Q: What does HSE06 hybrid DFT give for CaV<sub>2</sub>O<sub>6</sub> in C2/m (biaxial ε<sub>∥</sub> = +2.4%, (001) plane)?
A: The V/N is 15.5 Å³/atom.

Task: estimate the r2SCAN meta-GGA result for Nb2W5 in R-3m.
Answer: V/N 16.4 Å³/atom

Task: estimate the DFT (PBEsol) result for FeIrNi<sub>6</sub> in P4/mmm.
Answer: lattice constant a 5.007 angstrom, unit cell dimension c 3.530 angstrom, ρ 11.27 g/cm³ and nearest-neighbor distance averaged over all atoms 2.478 angstrom

Q: What does SCAN give for C<sub>4</sub>O<sub>2</sub>Te<sub>4</sub> in P2<sub>1</sub>/c?
A: The hole effective mass (harmonic mean over directions) is 1.317 m₀.